{"compound": "α-cristobalite SiO2(101) with 4.9 single silanols per nm²", "system": "band of the Si-O stretch of OH bonded to La and Si (mixed with the Si-O stretch of OH bonded to Si; the lower in wavenumber of 2 such; one mode per cell) at the reacting site after the step La-O-H* + HfCl4 → La-O-HfCl3* + HCl (earlier: LaCp3 binds at O-H and loses Cp as CpH, then H2O replaces the grafted group's Cp with OH, releasing CpH (twice)), 1.6 nm² cell", "method": "r2SCAN+rVV10", "remark": "not checked against measurements; the product may have lower forms", "per-cell infrared absorption intensity for light polarized normal to the surface [km/mol]": 84}